When beta-CSi is calculated with PBEsol (remark: doubtful: it includes the strain energy of another functional's geometry), the energy relative to the Cm structure is -608.6 meV/atom. When wurtzite Si₀.₅Ge₀.₅ is calculated with SCAN, the energy relative to the Cm structure is 27.06 meV/atom. When ordered Mg₀.₅Zn₀.₅O (space group P3m1, trigonal) is calculated with SevenNet-0 (machine-learned potential), the energy relative to the Cm structure is -2.97 meV/atom.